We ran DFT-r2SCAN on the (10-11) facet of CdNa2K2SbAs in R3m, no. 160 and found that its E_surf is 0.18 J m⁻². We ran DFT-r2SCAN on the (11-20) facet of BaNaAsO4 in P3m1, no. 156 and found that its E_surf is 0.57 J m⁻².